DFT results

Task: estimate the LAK on r²SCAN geometries result for an O atom (bonded to 3 In and 1 Ga; 3.67 Å from the defect) at interstitial H (charge -1; as H on metal; nearest metals Ga at 1.6 Å, In at 2.5 Å, In at 2.8 Å, In at 3.1 Å and Ga at 3.2 Å) in amorphous InGaZnO₄ (a-InGaZnO₄) (remark: such values missed their lab check; a learned potential made the glass; usually not the lowest form at this charge).
Answer: ¹⁷O quadrupole coupling C_Q (eQV_zz/h) 1.46 MHz